1. CaMnO24Sr7Ti7 [R3m]: r2SCAN+U electrons per atom (filled shells, Mn 3d) 4.8, band centre from the valence band top (filled shells, Mn 3d) -4.16 eV, electrons per atom (filled shells, Ti 3d) 1.9, band centre from the valence band top (filled shells, Ti 3d) -3.44 eV, electrons per atom (filled shells, O 2p) 5.1, band centre from the valence band top (filled shells, O 2p) -2.35 eV